We ran HSE06 on interstitial hydrogen near the interface between amorphous Hf₀.₅Zr₀.₅O₂ and the underlying amorphous SiO₂ (1.3 Å into the amorphous SiO2 from interface 1, bonded to 1 O at charge +1, bonded to 1 Si at charge -1) (remark: one site in one model; a metastable level; the H stays a proton, with its electrons on the stack's own atoms; this method missed its lab check) and found that its transition level above valence band of amorphous Hf0.5Zr0.5O2 (+1/0) is 5.16 eV, its transition level below conduction band of amorphous Hf0.5Zr0.5O2 (+1/0) is 0.15 eV, its transition level above valence band of amorphous SiO2 (+1/0) is 5.93 eV and its transition level below conduction band of amorphous SiO2 (+1/0) is 1.54 eV.